Computed values

monoclinic Mg3SSeTe (Cm) | DFT (PBEsol) | wavenumber of the lowest-lying optical phonon at the Brillouin zone centre (negative if imaginary): 58.73 cm-1 | average ε_∞: 4.967 | orientationally averaged refractive index in the long-wavelength limit: 2.229
monoclinic Sn3S4Se2 (C2/m) | r2SCAN+D3(BJ) | a: 13.85 Å | unit-cell edge length b: 3.716 Å | lattice constant c: 8.812 Å | ρ: 4.882 g/cm3 | average nearest-neighbor distance ⟨d_NN⟩: 2.591 Å | β angle of the conventional unit cell: 105.5 °
tetragonal NiCu3 (I4/mmm) | DFT (PBEsol) | theoretical energy gap: 0.00 eV [observed: Cu0.75Ni0.25 (alloy, Fm-3m): band gap = 0 eV (metallic, no gap)]
hexagonal Y3PdZn3Si2 (P-62m) | PET-OMat-S (machine-learned potential) (remark: without LO-TO splitting) | top zone-centre optical mode: 285 cm-1
Cu2Si2S3O3 (Pmm2) | HSE06+D3(BJ) (remark: doubtful) | theoretical energy gap: 1.11 eV
tetragonal Zr2Ni2GeSi (P4mm) | r2SCAN+rVV10 | ΔH_f: -0.87 eV/atom
trigonal SrAl2C2 (P-3m1) | DFT (r2SCAN) | effective mass of electrons: 0.36 mₑ
orthorhombic InAl3Sb4 (Pmm2), uniaxial strain ∥ [100]: +1.6% | DFT (r2SCAN) | static k value: 12.8
tetragonal RbMg4Sb3 (P4/mmm), P = 4 GPa | PET-MAD-S 1.6+D3(BJ) (machine-learned potential) (remark: without LO-TO splitting) | top zone-centre optical mode: 303 cm-1
monoclinic Sc2H2O2SeS (Pm) | DFT (PBEsol) | ΔH_f: -1.94 eV/atom
tetragonal Ag6TaNbS8 (P-4m2) | AM05 | theoretical energy gap: 1.72 eV
CaCu4P2 (R-3m), +1% biaxial strain in the (0001) plane, other dimensions held | DFT (r2SCAN) (remark: without LO-TO splitting) | top zone-centre optical mode: 291 cm-1